DFT results

Formula  Symmetry  System  Method  Result
Ag2SnPbBr6  Cm  +2% biaxial strain in the (001) plane, other dimensions held  r²SCAN  mean distance to the nearest neighbour 2.743 Å; shortest distance from Br to its first shell of neighbours 2.650 Å; longest distance from Br to its first shell of neighbours 3.515 Å
gamma′-Co4N  -  +2.4% biaxial strain in the (001) plane, other dimensions held  r²SCAN  mean distance to the nearest neighbour 2.030 Å; shortest distance from Co to its first shell of neighbours 1.852 Å; longest distance from Co to its first shell of neighbours 2.682 Å
orthorhombic black P  -  +3% shear strain between [100] and [001]  r2SCAN+D3(BJ)  mean distance to the nearest neighbour 2.201 Å; shortest distance from P to its first shell of neighbours 2.201 Å; longest distance from P to its first shell of neighbours 2.246 Å
In4AlAs4Sb  R3m  on the lattice of In4AlP4Sb  r²SCAN  mean distance to the nearest neighbour 2.544 Å; mean distance from the As site to its 4 nearest neighbours 2.552 Å
Sn3PtS6Se2  P3m1  +2.4% uniaxial strain along [11-20], other dimensions held  r2SCAN+D3(BJ)  mean distance to the nearest neighbour 2.544 Å; shortest distance from Sn to its first shell of neighbours 2.561 Å; longest distance from Sn to its first shell of neighbours 2.682 Å
A15 Nb3Sn  -  +1.6% uniaxial strain along [001], other dimensions held  r²SCAN  mean distance to the nearest neighbour 2.711 Å; shortest distance from Nb to its first shell of neighbours 2.587 Å; longest distance from Nb to its first shell of neighbours 3.309 Å
wurtzite AlP  P6_3mc  +2% biaxial strain in the (0001) plane, other dimensions held  r²SCAN  mean distance to the nearest neighbour 2.395 Å; shortest distance from Al to its first shell of neighbours 2.395 Å; longest distance from Al to its first shell of neighbours 2.404 Å
NbMoCN  R3m  on the lattice of NbZrCN  r²SCAN  mean distance to the nearest neighbour 2.182 Å; mean distance from the Mo site to its 6 nearest neighbours 2.311 Å